[r2SCAN+U] PdNiRb₂F₆ (space group Pmma): magnetic moment = 0.00 μB/atom